Simulation summary

Compound, Symmetry, Functional, Mean interband ε2 from 800 to 2500 nm
intermetallic Ti2PtCu3, No. 70, r2SCAN meta-GGA, 46
Sc2MgCoC, P4/mmm, r2SCAN meta-GGA, 31
intermetallic MnNi3, No. 47, r2SCAN meta-GGA, 29
intermetallic RhIrPt2, No. 99, r2SCAN meta-GGA, 94
NbNi2B2, Cmc21, r2SCAN meta-GGA, 45
Ca3CuIn3Si2, P-62m, r2SCAN meta-GGA, 25
HfZr3, Imm2, r2SCAN meta-GGA, 41
intermetallic BaRu2Ga9, No. 191, r2SCAN meta-GGA, 19
Zr2TaRu5B2, P4/mbm, r2SCAN meta-GGA, 13
erbium nickel telluride Er5Ni2Te2, No. 63, r2SCAN meta-GGA, 24
AgAu5Zn4, P4/mmm, r2SCAN meta-GGA, 27
SrRh6SiAs3, P-6m2, r2SCAN meta-GGA, 27
Ti2Pt2Au, P4/mbm, r2SCAN meta-GGA, 39
ZrNbSnC, P-3m1, r2SCAN meta-GGA, 33
intermetallic Au5Sn, No. 65, r2SCAN meta-GGA, 43
neodymium rhenium carbide Nd12Re5C15, No. 189, r2SCAN meta-GGA, 12